Computed values

orthorhombic Ge in Cmcm by DFT (PBE) → bulk modulus 52 GPa [measured: Ge (diamond, Fd-3m): bulk modulus = 76 GPa]
ScCu3Al2O6 in C2/m by DFT (PBEsol) → bulk modulus 168 GPa
zinc-blende AlP by r2SCAN meta-GGA → bulk modulus 91 GPa [measured: bulk modulus = 95 GPa]
L12 Zr3Al by DFT (PBE) → bulk modulus 100 GPa
orthorhombic VWGe2Si2 in Amm2 by PET-OMat-S (machine-learned potential) → bulk modulus 166 GPa
TaRuO4 in Cmmm by DFT (PBE) → bulk modulus 229 GPa
Al2O3 in R3m by rigid-ion Morse (force field) → bulk modulus 246 GPa [measured: Al2O3 (R-3c): bulk modulus = 252 GPa (300 K, isothermal, isotropic average from single-crystal moduli)]
monoclinic GeHf5N8 in Pm by PET-OMAD-S+D3(BJ) (machine-learned potential) → bulk modulus 143 GPa